{"formula": "Nb3Ga2", "sg": "P4/mbm, #127", "case": "single indium impurity atom", "xc": "r2SCAN", "Ga-site substitutional solution enthalpy of In [eV]": 0.62, "enthalpy of solution of In substituting for Ga at the solubility limit [eV]": 0.88, "relaxation volume of In on the Ga site [Å3]": 7.6, "In–vacancy binding energy for In on the Ga site [eV]": 0.37}